near-interface Si dangling bond with three Si back-bonds at HfO2/Si(001), 0.7 Å into the Si from interface 2, the lower (001) face of Si against HfO2, total charge 0, reaction: Si-H + H2O → Si-OH + H2 | r²SCAN+rVV10 (remark: one path at one site in one model; an end point may not be fully relaxed; the path dips below its end; not checked against measurements) | final-state energy minus the summed energies of the separate neutral passivated site and gas-phase H2O molecule: -1.74 eV